MACE-MPA-0 (machine-learned potential) predicts that substitutional vanadium on the Nb site in Cu$_4$RhNb (F$\bar{4}$3m) (1 in 4) has a substitution energy E$_{sub}$ of 0.85 eV.

r2SCAN meta-GGA predicts that neutral Au$_\text{i}$ in Sn$_2$Zn$_3$Au$_2$ (P6$_3$/mmc) (42-atom cell, from the pure elements) (remark: doubtful: a label or description may not fit the structure that was computed) has an energy of formation of 0.80 eV.

r2SCAN meta-GGA gives Sn$_5$Cu$_{10}$Te$_{13}$I$_2$ (Cm) (middle pair) a shortest I–I distance of 5.452 angstrom.

OFR2 predicts that neutral V$_\text{Zr}$ in GaCuZr (F$\bar{4}$3m) (48-atom cell) has a density of states N(E) averaged over approximately E$_F$ ± 0.4 eV of 0.490 states/eV per atom.

HSE06 hybrid DFT gives a (110)-cut slab of thorium monoselenide (about 10 Å thick, with Hf for the outermost Th) a theoretical energy band gap of 0.00 eV.

r2SCAN meta-GGA predicts that Ga$_\text{Al}$ (next to 6 Al and 6 Zn) in Al$_3$Zn$_2$ (P$\bar{3}$m1) (1 in 21) has a cell parameter a of 2.774 angstrom, a length of lattice vector c of 11.64 angstrom, an average nearest-neighbor distance at the 12-coordinate dopant site of 2.801 angstrom and a relative change in volume per atom of 0.393 %.

r2SCAN meta-GGA gives Hf$_4$ZnMgO$_{10}$ (Amm2) a formation energy per atom of -3.47 eV/atom.

N12 predicts that neutral V$_\text{Cu}$ in Al$_5$CuMn$_4$ (P4/mmm) (40-atom cell, from the pure elements) (remark: doubtful: it includes the strain energy of another functional's geometry) has an energy of formation of 1.04 eV.

HSE03 predicts that the (110) surface of Zr8N2O3 (C2/m) (16.4 Å film) (remark: doubtful: it includes the strain energy of another functional's geometry) has a specific surface energy of 2.07 J m-2.

r2SCAN meta-GGA predicts that a (100)-oriented surface of Sn$_7$Y$_3$ (Cmmm) (6.5 Å film) (remark: doubtful: the cells may differ in a second way, such as a distortion that only some of them made, so their differences needn't come from the stated change) has a density of states N(E) averaged over approximately E$_F$ ± 0.2 eV of 0.640 states/eV per atom.

GGA-PBEsol gives Li$_\text{Si}$ in FeSi-type ruthenium monosilicide (1 in 16) (remark: doubtful) a substitution energy E$_{sub}$ of 1.65 eV.

r2SCAN+SOC predicts that a (110)-oriented surface of Zn$_4$AgAu$_5$ (P4/mmm) (8.6 Å film) has a workfunction of 4.74 eV.